First-principles data

When planar-constrained hexagonal h-Al0.67Sc0.33N doped with Ti on 18.8% of cation sites and charge-balanced by 6.25% cation vacancies (fully relaxed, single Al20Sc16Ti9N48 SQS) is calculated with DFT-r2SCAN (remark: the same calculation in HSE06 missed its lab check), the theoretical bandgap (counting any defect levels) is 1.27 eV.

When a Si dopant on a Be site (SiBe) in wurtzite beryllia ([defect] = 1×10²⁰ cm⁻³, q = +2, ignoring scattering from mobile carriers) is calculated with HSE06 (partly with r2SCAN force constants) + T-matrix and Boltzmann transport (remark: the same calculation in r2SCAN missed its lab check on dopants that give free carriers), the avg. phonon-defect scattering rate (ΔM only, f = 3 THz) is 0.24 ns⁻¹, the avg. phonon-defect scattering rate (ΔM only, f = 4 THz) is 0.89 ns⁻¹, the avg. phonon-defect scattering rate (ΔM only, f = 6 THz) is 7.4 ns⁻¹, the avg. phonon-defect scattering rate (ΔM only, f = 8 THz) is 51 ns⁻¹, the avg. phonon-defect scattering rate (ΔM only, f = 12 THz) is 51 ns⁻¹ and the avg. phonon-defect scattering rate (ΔM only, f = 16 THz) is 74 ns⁻¹.

When the gas-phase dissociative ionization e⁻ + TaCl4(SMe) → TaCl4 + SMe⁺ + 2 e⁻ is calculated with PBE0-D3(BJ)//ωB97X-D3(BJ) (remark: not checked against measurements), the thermochemical reaction threshold ΔE(0 K) is 11.85 eV.

We ran PBE0-D3(BJ)//ωB97X-D3(BJ) on dissociative electron attachment to gas-phase Rh(C2H4)(CO) producing Rh(CO)⁻ and C2H4 (remark: not checked against measurements) and found that its thermochemical reaction threshold ΔE(0 K) is 0.30 eV.

When a surface O atom (bonded to Si, and to W of the adsorbate; 0.4 Å below the adsorbate-free surface's top heavy atom; one of 2 alike) beside the adsorbed product of the step O-H* + O-WF5* → (O)2WF4* + HF (earlier: WF6 binds at O-H and loses F as HF) on OH-terminated amorphous SiO2 (4.1 OH nm⁻²) (adsorption density 0.69 nm⁻²) is calculated with PBEsol ΔSCF on r2SCAN+rVV10 geometries (remark: its lab check passed, but had no case like this; one small patch, and a learned potential made the glass; the surface is metastable, as it has a lower form; the product may have lower forms), the BE(O 1s) relative to E_vac of the surface prior to adsorption (single-line experimental calibration) is 538.10 eV and the O 1s relative binding energy (substrate line set to zero) is -0.06 eV.

We ran ωB97M-V//ωB97X-D3(BJ) on the gas-phase dissociation AcOnBu⁻ (in loosely held pieces) → CH3CH2CH2CH2OCO⁻ + CH3 (parent molecule: butyl acetate) (remark: not checked against measurements; the ion is at best metastable) and found that its dissociation energy at 0 K is 2.38 eV.

We ran harmonic transition-state theory on r2SCAN+rVV10//rev-vdW-DF2 on the reaction H2O* + O* → 2 OH* on Si-terminated PtSi(011) (axes b < a < c) (remark: the same calculation in rev-vdW-DF2 missed its lab check on barriers; the surface itself rearranges) and found that its log₁₀(k1/s⁻¹), forward step, per site with θ = 1 for each adsorbed reactant, T = 200 °C is 11.5, its log₁₀(k1/s⁻¹), forward step, per site with θ = 1 for each adsorbed reactant, T = 300 °C is 11.7 and its log₁₀(k1/s⁻¹), forward step, per site with θ = 1 for each adsorbed reactant, T = 400 °C is 11.8.

When a random O atom in amorphous InGaZnO4 (cooled at 270 K/ps) (defect-free) is calculated with r2SCAN with half a core hole (remark: such values missed their lab check; a learned potential made the glass), the mean O K-edge absorption onset over the 5 sites bonded to 1 In, 1 Ga and 1 Zn (cross-section threshold 0.25 Mb, 1 eV broadening, calibrated to the measured ZnO peak) is 531.98 eV, the mean O K-edge absorption onset over the 3 sites bonded to 1 In, 1 Ga and 2 Zn (cross-section threshold 0.25 Mb, 1 eV broadening, calibrated to the measured ZnO peak) is 532.17 eV, the average O K-edge XAS onset for the 3 atoms with 1 In and 2 Zn nearest neighbors (σ_abs = 0.25 Mb, 1 eV broadening, calibrated against the measured peak of ZnO) is 531.27 eV, the average O K-edge XAS onset for the 3 atoms with 1 In and 3 Zn nearest neighbors (σ_abs = 0.25 Mb, 1 eV broadening, calibrated against the measured peak of ZnO) is 531.84 eV, the mean O K-edge centroid energy for 32 sites (528–548 eV window, 1 eV broadening, calibrated against the experimental ZnO peak) is 538.74 eV and the centroid energy Ec of the O K-edge X-ray absorption spectrum (integration window 528–548 eV, 1 eV broadening, measured ZnO peak as energy calibrant, smallest value for 32 sites) is 537.98 eV.